We ran DFT (r2SCAN) on MgGa$_2$Te$_4$ (space group #111) and found that its median optical transition energy is 4.530 eV.
When PbZn$_3$SSe$_3$ (space group #25) is calculated with GLLB-SC (remark: doubtful), the hole conductivity effective mass (directional harmonic mean) is 0.727 mₑ.
When Pb$_3$SnSe$_4$ (space group #139) is calculated with DFT (PBEsol), the optical reflectivity at a wavelength of 589 nm is 59.68 %, the refractive index at 589 nm is 5.890, the absorption index k at 589 nm is 3.310, the refractive index at 193 nm is 1.087 and the absorption index k at 193 nm is 1.374.
We ran DFT (r2SCAN) on NiPtAu$_2$Ag$_4$ (space group #6) (ε$_{biax}$ = +3% in the (001) plane) and found that its cell volume per atom is 16.7 Å3/atom.